Simulation summary

DFT (LDA) gives ordered Si0.5Ge0.5O2 (#186) (remark: doubtful: it includes the strain energy of another functional's geometry) an E_mix (ref. SiO2 and GeO2, both P63/mmc) of 3.804 meV atom⁻¹.

SevenNet-0 (machine-learned potential) gives ordered Si0.75Ge0.25O2 (#156) (remark: doubtful: the cell and its end members may not have kept one structure) an E_mix (ref. SiO2 and GeO2, both P63/mmc) of 9.253 meV atom⁻¹.

DFT (LDA) predicts that ordered Si0.25Ge0.75O2 (#156) (remark: doubtful: it includes the strain energy of another functional's geometry) has an E_mix (ref. SiO2 and GeO2, both P63/mmc) of 9.467 meV atom⁻¹.